Relaxed structures from a DFT study of interstitial C near the interface of nitrided SiO2 on the polar faces of 4H-SiC

They can include metastable forms and reference structures, such as a clean host or a free molecule. Learned potentials proposed many of the starting structures, and made any amorphous part.

A periodic cell (C84H3N13O62Si122, charge +2), relaxed in HSE06:
284
Lattice="11.0972 0 0 -0.4268 11.089 0 -0.4669 -0.38 26.8402" pbc="T T T"
C 7.98 0.696 0.564
C 2.025 2.062 0.712
C 3.307 7.282 0.721
C 0.177 7.941 0.669
C 10.121 2.941 0.825
N 4.998 1.376 0.946
C 1.214 5.062 0.877
C 6.325 6.626 0.896
N 8.373 8.794 0.921
N 5.397 9.569 0.91
N 10.54 10.979 0.918
N 7.082 3.611 1.003
N 4.191 4.285 0.989
N 9.225 5.836 1.03
N 2.443 10.251 0.955
Si 9.723 1.137 1.341
Si 1.976 8.558 1.337
Si 10.061 9.309 1.326
Si 7.101 10.027 1.306
Si 1.571 0.331 1.382
Si 6.675 1.874 1.38
Si 3.737 2.567 1.387
Si 0.761 3.332 1.445
Si 4.938 7.954 1.429
Si 4.115 10.774 1.401
Si 8.784 4.129 1.481
Si 2.928 5.521 1.47
Si -0.151 6.253 1.485
Si 8.16 7.142 1.509
Si 5.793 4.632 1.554
C 9.677 1.139 3.232
C 1.984 8.499 3.231
C 10.122 9.246 3.225
C 7.124 10.038 3.211
C 1.573 0.386 3.261
C 6.705 1.862 3.259
C 3.705 2.599 3.271
C 0.743 3.339 3.304
C 8.826 4.094 3.325
C 5.851 4.852 3.344
C 2.877 5.569 3.317
C -0.126 6.293 3.327
C 7.971 7.069 3.322
C 4.98 7.795 3.267
C 4.132 10.743 3.273
Si 6.268 0.148 3.913
Si 3.275 0.877 3.92
Si 0.295 1.61 3.908
Si 8.404 2.353 3.921
Si 5.414 3.074 3.938
Si 2.444 3.832 3.941
Si 10.549 4.564 3.949
Si 1.583 6.795 3.934
Si 9.705 7.552 3.945
Si 6.695 8.323 3.917
Si 3.683 9.03 3.914
Si 0.718 9.748 3.895
Si 8.837 10.497 3.877
Si 7.566 5.332 3.967
Si 4.56 6.078 3.956
C 6.271 0.144 5.796
C 3.285 0.882 5.799
C 0.296 1.613 5.786
C 8.408 2.357 5.797
C 5.428 3.102 5.803
C 2.443 3.841 5.809
C 10.546 4.575 5.813
C 7.553 5.332 5.822
C 4.575 6.071 5.816
C 1.583 6.798 5.809
C 9.685 7.544 5.81
C 6.691 8.291 5.796
C 3.7 9.014 5.796
C 0.723 9.742 5.78
C 8.832 10.485 5.767
Si 1.576 0.377 6.416
Si 9.688 1.116 6.413
Si 6.705 1.865 6.44
Si 3.72 2.607 6.433
Si 0.731 3.339 6.427
Si 8.832 4.088 6.429
Si 5.848 4.831 6.449
Si 2.868 5.568 6.439
Si -0.131 6.308 6.432
Si 7.976 7.058 6.447
Si 4.987 7.794 6.446
Si 1.998 8.52 6.447
Si 10.115 9.267 6.433
Si 7.127 10.009 6.433
Si 4.135 10.74 6.438
C 1.581 0.37 8.283
C 9.687 1.109 8.279
C 6.704 1.869 8.313
C 3.731 2.61 8.296
C 0.733 3.342 8.294
C 8.825 4.095 8.287
C 5.846 4.828 8.319
C 2.874 5.569 8.302
C -0.136 6.315 8.294
C 7.979 7.051 8.322
C 4.989 7.785 8.319
C 2.001 8.517 8.328
C 10.117 9.267 8.312
C 7.125 10.002 8.31
C 4.136 10.734 8.318
Si -0.119 -0.099 8.947
Si 7.985 0.636 8.948
Si 2.032 2.084 8.896
Si 10.09 2.843 8.877
Si 7.13 3.599 8.95
Si 1.16 5.101 8.901
Si 9.266 5.81 8.947
Si 4.995 1.373 8.951
Si 4.141 4.333 8.961
Si 6.27 6.553 8.959
Si 3.284 7.286 8.97
Si 0.288 8.028 8.966
Si 8.411 8.78 8.954
Si 5.418 9.502 8.96
Si 2.426 10.242 8.966
C 2.044 2.072 10.747
C 10.083 2.84 10.716
C -0.111 -0.091 10.841
C 7.988 0.639 10.833
C 4.991 1.373 10.833
C 7.138 3.604 10.832
C 1.163 5.114 10.751
C 9.271 5.806 10.837
C 6.274 6.55 10.842
C 8.414 8.785 10.835
C 5.413 9.489 10.847
C 4.146 4.335 10.855
C 3.278 7.276 10.863
C 0.277 8.023 10.862
C 2.421 10.236 10.863
Si 0.731 3.34 11.147
Si 9.708 1.149 11.445
Si 6.699 1.879 11.444
Si 8.866 4.068 11.446
Si 7.99 7.053 11.442
Si 1.587 0.401 11.507
Si 3.702 2.607 11.464
Si 5.865 4.827 11.484
Si 2.843 5.545 11.493
Si -0.122 6.281 11.495
Si 4.985 7.756 11.499
Si 1.983 8.502 11.488
Si 10.117 9.287 11.483
Si 7.119 10.005 11.459
Si 4.139 10.732 11.461
C 0.733 3.333 12.867
C 9.727 1.176 13.337
C 6.684 1.889 13.305
C 7.999 7.063 13.3
C 7.112 10.012 13.337
C 4.138 10.717 13.34
C 3.686 2.618 13.362
C 8.904 4.054 13.356
C 5.906 4.835 13.39
C 2.824 5.505 13.417
C -0.128 6.256 13.438
C 4.969 7.725 13.411
C 1.968 8.492 13.363
C 10.111 9.318 13.385
C 1.588 0.422 13.482
Si 6.257 0.163 13.935
Si 0.359 1.846 13.892
Si 8.406 2.362 13.927
Si 2.21 3.74 13.881
Si -0.372 4.386 13.897
Si 7.665 5.335 13.922
Si 3.686 8.989 13.919
Si 8.802 10.559 13.949
Si 3.331 0.892 13.986
Si 5.421 3.13 13.982
Si 4.549 5.963 14.049
Si 9.679 7.588 13.955
Si 6.7 8.268 13.969
Si 1.57 6.741 14.066
Si 0.719 9.749 14.064
C 0.738 3.304 15.179
H 6.712 8.264 15.449
O 7.96 5.458 15.532
O 3.492 8.954 15.538
O 3.632 0.966 15.604
O 8.384 2.195 15.563
O 8.549 10.745 15.582
N 6.302 0.408 15.673
N 5.373 3.098 15.739
O 4.538 5.666 15.684
N 9.512 7.781 15.666
N 1.646 6.807 15.835
N 0.742 9.433 15.807
Si 7.917 0.76 16.187
Si 5.051 1.454 16.258
H 0.724 3.274 16.267
Si 2.14 8.448 16.272
Si 8.996 6.323 16.421
Si 5.003 4.487 16.717
O 10.37 5.449 16.678
Si -0.605 8.773 16.69
Si 0.631 6.255 17.133
O 6.103 5.182 17.698
O 8.219 6.768 17.738
O 0.054 7.675 17.704
O 7.898 0.88 17.77
O 3.918 3.907 17.818
O 2.607 8.444 17.798
O 9.794 9.682 17.83
O 4.874 1.469 17.865
O 1.221 5.654 18.545
Si 6.865 6.352 18.496
Si 3.985 2.546 18.699
O 5.963 7.681 18.704
O 0.265 0.656 18.856
O 2.5 1.987 18.973
Si 10.008 10.462 19.218
Si 7.619 0.377 19.264
Si 2.472 8.858 19.331
O 6.016 10.345 19.325
O 2.064 10.419 19.377
Si 1.714 0.735 19.574
Si 5.529 8.845 19.736
O 8.987 -0.278 19.77
O 7.429 5.804 19.908
O 10.161 6.134 19.94
Si 0.691 6.378 19.929
O 3.941 8.771 19.993
O 4.688 2.7 20.137
O 1.431 7.834 20.051
O 7.418 1.706 20.166
Si 8.836 5.511 20.637
O -0.393 9.806 20.573
O 8.857 3.901 20.893
O 1.427 0.847 21.184
O 6.214 8.481 21.158
O 1.127 5.695 21.347
Si 7.879 2.696 21.363
Si 5.09 2.439 21.657
Si 0.202 10.668 21.827
O 6.459 3.27 21.955
O 5.432 0.926 22.14
O 8.767 6.258 22.072
O 7.581 10.501 22.156
O 8.656 1.879 22.537
O 3.791 2.823 22.545
Si 6.65 9.245 22.488
O 10.529 0.059 22.782
O 1.24 9.889 22.815
Si 1.215 5.719 22.938
Si 8.981 0.366 23.006
O 6.409 5.853 23.113
Si 7.834 6.678 23.272
O 1.682 4.237 23.364
O 7.492 8.226 23.392
O 5.381 9.745 23.353
O 2.34 6.757 23.48
Si 5.296 0.166 23.559
Si 3.028 3.487 23.771
O -0.12 6.094 23.758
O 3.743 0.135 23.925
Si 5.191 5.763 24.099
O 4.146 4.603 24.239
Si 2.029 10.303 24.164
O 4.619 7.186 24.542
O 8.63 0.031 24.577
O 8.54 6.373 24.69
O 6.134 0.86 24.787
Si 3.001 7.442 24.766
O 2.56 8.962 24.902
O 2.596 2.525 24.995
Si 10.063 6.013 25.08
O 1.525 0.09 25.154
O -0.078 2.124 25.235
O 8.243 2.371 25.395
Si 7.594 0.857 25.513
O 9.967 4.452 25.515
O 6.189 5.243 25.526
Si 1.41 1.622 25.669
Si 9.721 2.888 25.845
O -0.394 7.135 26.115
O 2.703 6.654 26.158
H 0.791 4.689 26.628
C 6.02 5.791 26.556

A periodic cell (C84H3N13O62Si122, charge +1, net moment 1 μB), relaxed in HSE06:
284
Lattice="11.0972 0 0 -0.4268 11.089 0 -0.4669 -0.38 26.8402" pbc="T T T"
C 7.993 0.682 0.563
C 2.036 2.059 0.728
C 3.294 7.277 0.71
C 0.2 7.936 0.691
C 10.132 2.933 0.829
C 6.342 6.51 0.777
C 1.218 5.05 0.882
N 8.375 8.766 0.917
N 5.412 9.545 0.891
N 10.547 10.961 0.92
N 5.01 1.36 0.953
N 4.205 4.275 1
N 2.454 10.239 0.962
N 7.097 3.586 1.052
N 9.247 5.813 1.052
Si 9.733 1.123 1.336
Si 5.016 7.855 1.316
Si 10.055 9.283 1.325
Si 7.107 9.998 1.288
Si 1.581 0.318 1.378
Si 6.684 1.864 1.387
Si 3.761 2.569 1.393
Si 1.991 8.543 1.352
Si 4.138 10.744 1.392
Si 0.77 3.324 1.451
Si 8.792 4.115 1.489
Si 5.831 4.718 1.512
Si 2.944 5.507 1.455
Si -0.146 6.242 1.492
Si 8.086 7.077 1.454
C 9.687 1.124 3.232
C 4.995 7.764 3.214
C 1.993 8.487 3.241
C 10.128 9.23 3.227
C 7.132 10.02 3.205
C 1.582 0.372 3.263
C 6.715 1.843 3.269
C 3.718 2.582 3.278
C 0.751 3.326 3.311
C 8.838 4.078 3.337
C 5.86 4.826 3.342
C 2.885 5.555 3.313
C -0.117 6.279 3.336
C 7.974 7.046 3.304
C 4.145 10.722 3.269
Si 6.278 0.127 3.906
Si 3.289 0.859 3.912
Si 0.304 1.596 3.905
Si 8.413 2.338 3.919
Si 5.428 3.069 3.928
Si 2.457 3.819 3.936
Si 10.557 4.552 3.95
Si 4.579 6.061 3.935
Si 1.594 6.78 3.93
Si 9.699 7.533 3.928
Si 6.697 8.295 3.887
Si 3.708 8.998 3.885
Si 0.726 9.732 3.891
Si 8.842 10.479 3.868
Si 7.566 5.318 3.958
C 6.279 0.129 5.795
C 3.294 0.866 5.798
C 0.304 1.6 5.788
C 8.416 2.342 5.8
C 5.437 3.086 5.804
C 2.452 3.827 5.81
C 10.554 4.562 5.818
C 7.561 5.318 5.822
C 4.583 6.057 5.809
C 1.591 6.784 5.809
C 9.689 7.53 5.804
C 6.697 8.275 5.783
C 3.713 8.995 5.783
C 0.73 9.729 5.781
C 8.839 10.472 5.765
Si 1.585 0.363 6.41
Si 9.695 1.101 6.408
Si 6.711 1.851 6.433
Si 3.73 2.592 6.426
Si 0.741 3.327 6.423
Si 8.839 4.076 6.424
Si 5.854 4.817 6.439
Si 2.878 5.556 6.43
Si -0.124 6.297 6.425
Si 7.982 7.045 6.436
Si 4.996 7.779 6.434
Si 2.01 8.507 6.435
Si 10.121 9.252 6.424
Si 7.133 9.992 6.421
Si 4.143 10.721 6.426
C 1.588 0.359 8.283
C 9.694 1.098 8.279
C 6.71 1.857 8.313
C 3.737 2.598 8.296
C 0.741 3.331 8.296
C 8.831 4.084 8.287
C 5.851 4.817 8.317
C 2.882 5.558 8.3
C -0.13 6.305 8.293
C 7.985 7.041 8.318
C 4.996 7.773 8.316
C 2.009 8.507 8.325
C 10.123 9.255 8.31
C 7.131 9.99 8.307
C 4.143 10.721 8.315
Si -0.112 -0.11 8.942
Si 7.991 0.624 8.942
Si 5.001 1.361 8.946
Si 2.039 2.073 8.893
Si 10.097 2.832 8.872
Si 7.135 3.588 8.944
Si 1.167 5.092 8.896
Si 9.272 5.801 8.941
Si 8.416 8.769 8.947
Si 4.147 4.322 8.956
Si 6.276 6.543 8.952
Si 3.291 7.275 8.964
Si 0.295 8.018 8.959
Si 5.424 9.491 8.954
Si 2.433 10.231 8.961
C 2.05 2.064 10.748
C 10.089 2.832 10.715
C -0.105 -0.099 10.84
C 7.992 0.631 10.832
C 4.996 1.364 10.834
C 7.143 3.596 10.831
C 1.169 5.106 10.75
C 9.276 5.799 10.835
C 6.279 6.543 10.84
C 8.418 8.778 10.834
C 5.418 9.482 10.847
C 4.151 4.326 10.857
C 3.283 7.268 10.863
C 0.282 8.015 10.861
C 2.427 10.227 10.865
Si 0.736 3.332 11.144
Si 9.713 1.141 11.439
Si 6.704 1.871 11.441
Si 8.871 4.062 11.439
Si 7.995 7.046 11.437
Si 1.593 0.393 11.505
Si 3.708 2.598 11.463
Si 5.87 4.82 11.481
Si 2.848 5.538 11.492
Si -0.116 6.274 11.491
Si 4.99 7.749 11.495
Si 1.988 8.493 11.487
Si 10.122 9.28 11.478
Si 7.123 9.998 11.457
Si 4.144 10.724 11.462
C 0.738 3.328 12.866
C 9.732 1.171 13.333
C 6.688 1.885 13.306
C 8.003 7.059 13.298
C 7.113 10.009 13.339
C 4.141 10.712 13.347
C 3.691 2.613 13.367
C 8.908 4.05 13.352
C 5.91 4.832 13.39
C 2.828 5.501 13.423
C -0.123 6.251 13.439
C 4.973 7.721 13.411
C 1.971 8.485 13.367
C 10.115 9.314 13.383
C 1.595 0.417 13.486
Si 6.259 0.162 13.941
Si 0.363 1.84 13.89
Si 8.411 2.359 13.919
Si 2.214 3.735 13.881
Si -0.368 4.381 13.893
Si 7.67 5.332 13.919
Si 3.688 8.983 13.923
Si 8.805 10.556 13.946
Si 3.338 0.889 13.998
Si 5.425 3.128 13.985
Si 4.555 5.961 14.049
Si 9.683 7.583 13.951
Si 6.704 8.264 13.967
Si 1.572 6.734 14.076
Si 0.722 9.744 14.062
C 0.739 3.299 15.178
H 6.717 8.259 15.447
O 7.967 5.455 15.531
O 3.491 8.945 15.543
O 3.642 0.972 15.619
O 8.392 2.199 15.556
O 8.549 10.748 15.578
N 6.304 0.417 15.681
N 5.377 3.108 15.745
O 4.55 5.677 15.687
N 9.514 7.778 15.662
N 0.741 9.432 15.806
N 1.641 6.803 15.851
Si 7.922 0.767 16.184
Si 5.058 1.469 16.278
H 0.723 3.271 16.266
Si 2.136 8.446 16.278
Si 8.999 6.323 16.422
Si 5.016 4.5 16.723
O 10.37 5.45 16.691
Si -0.61 8.777 16.686
Si 0.622 6.263 17.16
O 6.121 5.192 17.7
O 8.23 6.774 17.74
O 0.042 7.688 17.711
O 7.906 0.9 17.763
O 3.931 3.936 17.831
O 2.592 8.453 17.806
O 9.782 9.694 17.815
O 4.899 1.513 17.892
Si 6.876 6.367 18.502
O 1.18 5.668 18.587
Si 3.997 2.585 18.73
O 5.972 7.698 18.683
O 0.285 0.663 18.807
O 2.511 2.003 18.948
Si 10.016 10.484 19.195
Si 7.625 0.403 19.261
Si 2.474 8.874 19.34
O 6.029 10.363 19.31
O 2.078 10.439 19.382
Si 1.72 0.756 19.552
Si 5.54 8.861 19.721
O 9.004 -0.238 19.755
O 7.432 5.834 19.919
Si 0.684 6.401 19.984
O 3.953 8.789 19.976
O 7.42 1.737 20.149
O 10.147 6.219 20.052
O 1.438 7.854 20.071
O 4.633 2.768 20.198
O -0.382 9.837 20.55
Si 8.816 5.538 20.695
O 8.906 3.915 20.846
O 6.228 8.494 21.134
O 1.407 0.896 21.151
Si 7.909 2.732 21.335
O 1.155 5.697 21.376
Si 5.118 2.584 21.715
Si 0.197 10.713 21.806
O 6.521 3.378 21.904
O 7.573 10.531 22.116
O 5.428 1.06 22.18
O 8.633 6.179 22.164
O 8.656 1.903 22.516
Si 6.639 9.277 22.463
O 3.939 3.074 22.698
O 10.516 0.087 22.754
O 1.245 9.953 22.787
Si 8.967 0.386 22.986
Si 1.245 5.775 22.973
O 5.355 9.813 23.277
Si 7.785 6.71 23.391
O 7.472 8.273 23.38
O 1.775 4.343 23.472
O 6.363 5.906 23.475
O 2.311 6.886 23.472
Si 5.29 0.229 23.558
O -0.123 6.112 23.752
O 3.736 0.184 23.915
Si 3.13 3.645 23.948
Si 2.002 10.379 24.154
O 8.617 0.023 24.547
Si 5.194 5.954 24.545
O 4.161 4.745 24.589
O 4.535 7.408 24.648
O 6.139 0.865 24.806
O 8.6 6.538 24.763
Si 2.914 7.543 24.802
O 2.447 9.052 24.947
O 1.496 0.178 25.117
O 2.647 2.582 25.065
Si 10.089 6.053 25.1
O -0.042 2.213 25.239
O 8.278 2.347 25.387
Si 7.607 0.849 25.52
O 9.932 4.488 25.507
Si 1.43 1.687 25.69
Si 9.727 2.919 25.853
O 6.864 4.785 25.896
O 2.571 6.695 26.146
O -0.331 7.139 26.136
C 6.121 5.654 26.265
H 0.787 4.678 26.632

A periodic cell (C84H3N13O62Si122), relaxed in HSE06:
284
Lattice="11.0972 0 0 -0.4268 11.089 0 -0.4669 -0.38 26.8402" pbc="T T T"
C 7.998 0.679 0.571
C 2.042 2.061 0.73
C 3.304 7.278 0.711
C 0.21 7.937 0.698
C 10.134 2.934 0.829
C 6.362 6.504 0.779
C 1.225 5.053 0.891
N 8.382 8.767 0.925
N 5.42 9.543 0.901
N 10.553 10.96 0.925
N 5.016 1.357 0.963
N 4.213 4.276 1.003
N 2.462 10.24 0.969
N 7.096 3.563 1.069
N 9.276 5.82 1.079
Si 9.737 1.124 1.334
Si 5.046 7.829 1.311
Si 2.002 8.54 1.349
Si 10.056 9.277 1.327
Si 7.115 9.991 1.289
Si 1.588 0.318 1.377
Si 6.69 1.87 1.4
Si 3.773 2.577 1.391
Si 0.772 3.327 1.449
Si 8.066 7.056 1.446
Si 4.15 10.74 1.396
Si 8.781 4.126 1.467
Si 5.859 4.75 1.487
Si 2.957 5.506 1.451
Si -0.142 6.244 1.504
C 9.693 1.123 3.236
C 5.001 7.763 3.223
C 2.001 8.486 3.246
C 10.135 9.23 3.234
C 7.138 10.017 3.213
C 1.589 0.372 3.266
C 6.718 1.832 3.284
C 3.724 2.582 3.283
C 0.756 3.325 3.314
C 8.842 4.077 3.332
C 5.864 4.82 3.339
C 2.893 5.555 3.317
C 7.988 7.048 3.312
C 4.152 10.719 3.277
C -0.104 6.282 3.351
Si 6.285 0.123 3.91
Si 3.297 0.859 3.91
Si 0.309 1.596 3.902
Si 8.416 2.341 3.915
Si 5.437 3.075 3.924
Si 2.463 3.82 3.932
Si 10.558 4.553 3.945
Si 4.591 6.056 3.931
Si 1.603 6.779 3.931
Si 9.701 7.53 3.929
Si 6.706 8.288 3.886
Si 3.718 8.993 3.884
Si 0.732 9.73 3.889
Si 8.847 10.477 3.867
Si 7.569 5.319 3.95
C 6.283 0.125 5.804
C 3.299 0.864 5.801
C 0.309 1.598 5.791
C 8.421 2.341 5.803
C 5.441 3.084 5.808
C 2.457 3.826 5.812
C 10.559 4.56 5.821
C 7.566 5.316 5.825
C 4.588 6.055 5.813
C 1.599 6.783 5.816
C 9.697 7.529 5.811
C 6.702 8.274 5.789
C 3.718 8.994 5.788
C 0.736 9.728 5.785
C 8.844 10.471 5.77
Si 1.59 0.362 6.407
Si 9.699 1.101 6.405
Si 6.716 1.849 6.43
Si 3.736 2.591 6.423
Si 0.745 3.326 6.42
Si 8.843 4.075 6.42
Si 5.86 4.815 6.435
Si 2.885 5.555 6.428
Si -0.119 6.296 6.422
Si 7.987 7.042 6.432
Si 5.002 7.776 6.431
Si 2.016 8.506 6.434
Si 10.127 9.251 6.422
Si 7.137 9.989 6.421
Si 4.148 10.719 6.426
C 1.592 0.358 8.286
C 9.698 1.097 8.282
C 6.714 1.855 8.316
C 3.741 2.597 8.298
C 0.744 3.33 8.299
C 8.835 4.083 8.289
C 5.855 4.815 8.32
C 2.886 5.556 8.303
C -0.125 6.303 8.296
C 7.989 7.039 8.322
C 5 7.772 8.319
C 2.013 8.505 8.329
C 10.127 9.255 8.313
C 7.135 9.988 8.311
C 4.146 10.72 8.319
Si -0.108 -0.111 8.94
Si 7.995 0.623 8.94
Si 5.005 1.36 8.944
Si 2.043 2.072 8.891
Si 10.1 2.831 8.871
Si 7.139 3.587 8.942
Si 1.171 5.09 8.894
Si 9.276 5.799 8.938
Si 8.421 8.767 8.946
Si 4.152 4.321 8.954
Si 6.279 6.541 8.95
Si 3.295 7.273 8.962
Si 0.299 8.016 8.957
Si 5.428 9.489 8.953
Si 2.437 10.23 8.96
C 2.052 2.063 10.75
C 10.091 2.831 10.717
C -0.102 -0.1 10.842
C 7.995 0.63 10.834
C 4.999 1.362 10.836
C 7.145 3.594 10.833
C 1.172 5.104 10.752
C 9.279 5.797 10.836
C 6.282 6.541 10.842
C 8.421 8.776 10.836
C 5.42 9.48 10.85
C 4.154 4.325 10.859
C 3.286 7.266 10.865
C 0.285 8.014 10.863
C 2.429 10.225 10.868
Si 0.739 3.331 11.143
Si 9.716 1.14 11.438
Si 6.706 1.87 11.44
Si 8.873 4.061 11.438
Si 7.997 7.044 11.436
Si 1.596 0.392 11.504
Si 3.711 2.597 11.462
Si 5.872 4.818 11.479
Si 2.85 5.536 11.491
Si -0.114 6.272 11.49
Si 4.992 7.747 11.494
Si 1.991 8.492 11.486
Si 10.124 9.278 11.477
Si 7.126 9.996 11.456
Si 4.146 10.722 11.462
C 0.74 3.326 12.866
C 9.733 1.17 13.334
C 6.689 1.884 13.306
C 8.005 7.057 13.298
C 7.114 10.008 13.34
C 4.142 10.71 13.349
C 3.693 2.611 13.368
C 8.91 4.049 13.353
C 5.911 4.83 13.391
C 2.829 5.499 13.424
C -0.123 6.25 13.439
C 4.974 7.719 13.413
C 1.972 8.482 13.368
C 10.116 9.313 13.384
C 1.596 0.416 13.488
Si 6.26 0.161 13.94
Si 0.364 1.839 13.89
Si 8.412 2.358 13.919
Si 2.216 3.734 13.881
Si -0.367 4.38 13.893
Si 7.671 5.33 13.919
Si 3.689 8.98 13.924
Si 8.806 10.555 13.945
Si 3.339 0.887 13.997
Si 5.427 3.127 13.986
Si 4.556 5.959 14.049
Si 9.684 7.582 13.951
Si 6.705 8.262 13.966
Si 1.572 6.731 14.077
Si 0.723 9.742 14.062
C 0.74 3.299 15.179
H 6.719 8.257 15.446
O 7.964 5.455 15.531
O 3.49 8.939 15.545
O 3.643 0.97 15.619
O 8.392 2.198 15.556
O 8.549 10.748 15.578
N 6.303 0.416 15.68
N 5.378 3.106 15.746
O 4.547 5.673 15.687
N 9.512 7.78 15.661
N 0.742 9.429 15.805
N 1.636 6.798 15.853
Si 7.921 0.767 16.185
Si 5.058 1.467 16.278
H 0.724 3.27 16.267
Si 2.134 8.44 16.279
Si 8.991 6.328 16.424
Si 5.014 4.497 16.726
O 10.361 5.452 16.693
Si -0.611 8.778 16.685
Si 0.614 6.262 17.164
O 6.116 5.195 17.7
O 8.214 6.787 17.733
O 0.037 7.688 17.709
O 7.902 0.904 17.762
O 3.929 3.93 17.83
O 2.588 8.442 17.806
O 9.784 9.697 17.811
O 4.896 1.51 17.89
Si 6.864 6.374 18.505
O 1.167 5.667 18.59
Si 3.99 2.578 18.732
O 5.95 7.701 18.677
O 0.264 0.673 18.806
O 2.5 1.996 18.927
Si 10.005 10.486 19.197
Si 7.611 0.4 19.259
Si 2.458 8.872 19.34
O 6.008 10.367 19.29
O 2.054 10.436 19.359
Si 1.706 0.757 19.544
O 8.985 -0.257 19.743
Si 5.524 8.867 19.719
O 7.421 5.845 19.917
O 10.127 6.22 20.047
Si 0.665 6.397 19.992
O 3.936 8.797 19.975
O 7.412 1.733 20.144
O 1.42 7.853 20.066
O 4.618 2.749 20.198
O -0.39 9.848 20.55
Si 8.799 5.538 20.706
O 8.886 3.912 20.827
O 1.403 0.902 21.141
O 6.223 8.508 21.122
Si 7.89 2.734 21.334
O 1.133 5.693 21.376
Si 5.098 2.581 21.725
Si 0.188 10.725 21.81
O 6.501 3.381 21.888
O 7.567 10.54 22.103
O 5.424 1.061 22.19
O 8.62 6.16 22.174
O 8.639 1.909 22.514
Si 6.643 9.278 22.46
O 10.504 0.108 22.744
O 3.907 3.059 22.687
O 1.236 9.966 22.785
Si 8.952 0.392 22.988
Si 1.221 5.768 22.98
O 7.497 8.277 23.349
O 5.362 9.815 23.274
Si 7.761 6.699 23.403
O 1.748 4.329 23.454
O 6.335 5.932 23.461
O 2.266 6.893 23.469
Si 5.289 0.224 23.568
O -0.148 6.1 23.75
O 3.735 0.167 23.92
Si 3.121 3.667 23.944
Si 1.991 10.376 24.163
O 8.603 0.017 24.541
O 4.13 4.777 24.543
Si 5.208 5.973 24.608
O 4.505 7.431 24.593
O 6.135 0.86 24.814
O 8.608 6.576 24.759
Si 2.907 7.539 24.791
O 2.405 9.042 24.95
O 1.489 0.19 25.114
O 2.643 2.592 25.06
Si 10.076 6.059 25.109
O -0.044 2.221 25.241
O 8.285 2.336 25.383
Si 7.605 0.848 25.53
O 9.931 4.492 25.511
Si 1.43 1.7 25.69
Si 9.722 2.927 25.856
O 6.984 4.851 25.959
O 2.577 6.695 26.145
O -0.323 7.136 26.144
C 6.121 5.679 26.195
H 0.785 4.688 26.642
